DFT results

According to DFT-PBEsol, ordered Hf0.75Zr0.25N (space group P63/mmc) has a density of 12.31 g/cm³, an energy above competing phases of 18 meV/atom and a states at Fermi level of 0.22 per eV per atom. At the r2SCAN+U level, Ba16Mn7GaO32 (space group C2/m) shows a volume of 14.8 Å³/atom. According to DFT (r2SCAN), Lu2Be2GeO7 (space group P-421m) has a density of 7.26 g/cm³, an energy above competing phases of 13 meV/atom and a cohesive energy of 6.42 eV/atom. According to r2SCAN+rVV10, Rb2Mn3S4 (space group Ibam) has a volume of 24.0 Å³/atom. At the r2SCAN+rVV10 level, Cd3Te2S(11-20) (space group P3m1) shows a semilocal electron affinity of 4.83 eV and a semilocal ionisation energy of 5.38 eV. According to DFT (r2SCAN), the (110) surface of NdZn3V4O12 (space group Im-3) has a surface energy of 1.32 J/m2. According to hybrid DFT (HSE06), Mg2GeSiN4 (space group I-42m) has a calculated least direct gap of 3.98 eV, a density of 3.88 g/cm³ and an energy above competing phases of 123 meV/atom. At the r2SCAN+rVV10 level, KBi2 (space group Fd-3m) shows a shear modulus of 10 GPa and a Young's modulus of 27 GPa. According to the study of a defect (r2SCAN+rVV10, against HSE06's band edges), an interstitial Fe atom in GeAsSe (space group Pnna) has a defect's formation energy in mid-gap, under the growth that favours it of 1.72 eV and an interstitial's formation energy in mid-gap, from its element of 1.45 eV. At the DFT (r2SCAN) level, ordered Ge0.1Si2.9N4 (space group Pm) shows a net magnetic moment of 0.00 μB/atom. At the DFT (r2SCAN) level, Ba3W2O9 (space group R-3c) shows an electron self-trapping energy of 0.74 eV and a depth of the self-trapped electron's level of 1.97 eV. At the r2SCAN+rVV10, against HSE06's band edges level, Sb substituting for Te in AgCd2AlTe4 (space group I-42m) shows a defect's acceptor level, above the valence-band top of 0.69 eV and a defect's deepest level, from the nearer band edge of 0.69 eV.